Computed values

Compound & Symmetry & Case & Theory & Remark & Result \\
\hline
Li3Mg2 & - & (110) film, about 9 Å thick, with Cd for the outermost Li & PBEsol & doubtful & density of states within about 0.2 eV of the Fermi energy 0.646 states/eV per atom \\
ordered PtGe0.25Si0.75 & Pm, No. 6 & - & rev-vdW-DF2 & - & density of states within about 0.4 eV of the Fermi energy 0.256 states/eV per atom \\